First-principles data

Formula, Case, Method, Remark, 0 K thermochemical limit for the reaction [eV]
gas-phase dissociative ionization e⁻ + TiCl3(hfac) → TiCl2(hfac) + Cl⁺ + 2 e⁻, hfac: hexafluoroacetylacetonato, r2SCAN-D4//ωB97X-D3(BJ), not checked against measurements, 16.13